First-principles data

AgRu (11-20) surface (R-3m), 5.4 Å film / LDA (remark: doubtful: it includes the strain energy of another functional's geometry) / surface energy 2.2 J/m2
Mg$_{2}$Si$_{3}$O$_{8}$ (C2/m) / PBEsol / volume 9 Å³/atom
CsNbP$_{2}$O$_{8}$ (C2/m), neutral Cu at an interstitial site, 36-atom cell / PBEsol (remark: doubtful) / calculated widest gap near the Fermi level 1.816 eV
TiMnRuSi (F-43m), neutral Ru on the Ti site, 32-atom cell / r2SCAN / mean outward shift of the defect site's first shell of neighbours -0.003 Å / largest shift of a host atom 0.059 Å
Zr6NbBi (Amm2) / vdW-DF2 / formation energy 0.0 eV/atom
InGa$_{3}$P$_{3}$Sb (Pmm2), neutral In vacancy, 32-atom cell, from the pure elements / TM (remark: doubtful: it includes the strain energy of another functional's geometry) / formation energy 1.3 eV
Co4Ni5 (I4/mmm), (100) surface, 11.0 Å film / PBEsol / net magnetic moment 1.1 μB/atom
NbNiAs (001) surface (Pnma), 3.6 Å film / r2SCAN / density of states within about 0.2 eV of the Fermi level 1.013 states/eV per atom